Task: estimate the DD-r2SCAN result for an As dopant on an O site (As_O) in alpha-quartz silicon(IV) oxide (ground-state configuration in each charge state) (remark: the spin is unsure; not checked against measurements).
Answer: (+1/0) level relative to the valence band maximum 4.04 eV, pressure derivative of the (+1/0) level position above the valence-band maximum 79 meV/GPa and pressure coefficient of EC − ε(+1/0) 50 meV/GPa